HgBeTe2 (P42/m), (112) surface / r2SCAN+rVV10 / surface energy 0.29 J/m^2
CoVSi (112) surface (Pnma, #62) / DFT-r2SCAN / surface energy 2.51 J/m^2
cobalt monosilicide (111) surface (Pnma, #62) / DFT-r2SCAN / surface energy 2.40 J/m^2
CrLiO$_{3}$ (11$\bar{2}$0) surface (R3c, #161) / DFT-r2SCAN / surface energy 0.34 J/m^2
AlFe$_{2}$B$_{2}$ MAB phase (111) surface / DFT-r2SCAN / surface energy 2.32 J/m^2
RhYSb (10$\bar{1}$3) surface (P6$_{3}$mc, #186) / DFT-r2SCAN (remark: perhaps lowered by a distortion) / surface energy 1.11 J/m^2
KCoO2 (P1), (011) surface / DFT-r2SCAN / surface energy 0.36 J/m^2
Mn22PdB6 (Fm-3m), (110) surface / DFT-r2SCAN / surface energy 2.11 J/m^2
Fe$_{2}$GeO$_{5}$ (010) surface (Pmc2$_{1}$, #26) / DFT-r2SCAN / surface energy 0.57 J/m^2
MnLaAsTe (001) surface (Pmmn, #59) / r2SCAN+rVV10 / surface energy 0.45 J/m^2
SnAuCs$_{2}$ (310) surface (I$\bar{4}$2m, #121) / DFT-r2SCAN / surface energy 0.11 J/m^2
BaPd5Bi3 (Cmcm), (021) surface / DFT-r2SCAN / surface energy 0.73 J/m^2